{"compound": "LiAcFeH6", "space_group": "P3m1", "system": "-1.5% uniaxial strain along [0001], other dimensions held", "method": "DFT-r2SCAN", "electron effective mass [electron masses]": 0.95}
{"compound": "Zr₂SnSe₆", "space_group": "C2/m, no. 12", "method": "r2SCAN+rVV10", "remark": "doubtful", "electron effective mass [electron masses]": 0.75}
{"compound": "NaAgMnH6", "space_group": "F-43m", "method": "rSCAN", "electron effective mass [electron masses]": 1.15}
{"compound": "CaZrPb₂O₆", "space_group": "F4̄3m, no. 216", "method": "DFT-PBEsol", "electron effective mass [electron masses]": 0.34}
{"compound": "Ca₂PI", "space_group": "P3m1, no. 156", "method": "SCAN", "electron effective mass [electron masses]": 0.78}
{"compound": "Cs₃RhF₆", "space_group": "C2/m, no. 12", "system": "+1% uniaxial strain along [010]", "method": "DFT-r2SCAN", "remark": "doubtful", "electron effective mass [electron masses]": 2.21}
{"compound": "YSiTe₃", "space_group": "P3̄1m, no. 162", "method": "r2SCAN+D3(BJ)", "electron effective mass [electron masses]": 0.44}
{"compound": "WMo₂Se₆", "space_group": "P6̄m2, no. 187", "system": "-3% biaxial strain in the (0001) plane", "method": "HSE06+D3", "electron effective mass [electron masses]": 0.44}
{"compound": "Si₂H₄O₂SSe", "space_group": "Pc, no. 7", "method": "rVV10", "electron effective mass [electron masses]": 0.90}
{"compound": "C22H12N2O2S", "space_group": "P-1", "system": "at 1.5 GPa", "method": "PBEsol+D3(BJ)", "remark": "doubtful", "electron effective mass [electron masses]": 4.08}
{"compound": "beta-gallium sesquiselenide", "space_group": "Cc, no. 9", "system": "+1% uniaxial strain along [001]", "method": "DFT-PBEsol", "electron effective mass [electron masses]": 0.12}
{"compound": "CS₂ (carbon bisulfide)", "space_group": "Pa3̄, no. 205", "method": "rVV10", "electron effective mass [electron masses]": 1.98}
{"compound": "Ga5Al3Se7S", "space_group": "P3m1", "method": "r2SCAN+D3(BJ)", "remark": "doubtful", "electron effective mass [electron masses]": 0.28}
{"compound": "Ga8TeSe4S3", "space_group": "P3m1", "method": "r2SCAN+D3(BJ)", "electron effective mass [electron masses]": 0.19}
{"compound": "LuInCr₂O₈", "space_group": "P3̄m1, no. 164", "method": "DFT-r2SCAN", "electron effective mass [electron masses]": 1.30}
{"compound": "beta-beryllium monoxide", "system": "-3% uniaxial strain along [100], other dimensions held", "method": "DFT-PBEsol", "electron effective mass [electron masses]": 0.60}
{"compound": "C₃H₅NS₂", "space_group": "P1̄, no. 2", "system": "at 6 GPa", "method": "rVV10", "electron effective mass [electron masses]": 1.98}
{"compound": "LiAuBr₂", "space_group": "R3̄m, no. 166", "method": "rVV10", "electron effective mass [electron masses]": 0.41}
{"compound": "MgZnPI", "space_group": "Pmm2, no. 25", "method": "DFT-r2SCAN", "electron effective mass [electron masses]": 0.35}
{"compound": "ordered Mg₀.₄Zn₀.₆S₀.₂Se₀.₈", "space_group": "R3m, no. 160", "system": "-3% biaxial strain in the (10-10) plane", "method": "DFT-PBEsol", "electron effective mass [electron masses]": 0.15}
{"compound": "vacancy-ordered double perovskite rubidium chloroplatinate", "method": "DFT-HSE06", "electron effective mass [electron masses]": 0.71}
{"compound": "TiSnPtS₆", "space_group": "R3, no. 146", "system": "+2% biaxial strain in the (0001) plane", "method": "HSE06+D3", "electron effective mass [electron masses]": 1.16}
{"compound": "SrPbSn2O6", "space_group": "I-42m", "method": "MN15-L", "electron effective mass [electron masses]": 0.36}
{"compound": "LaKSeTe", "space_group": "R3m", "method": "BLYP", "electron effective mass [electron masses]": 0.87}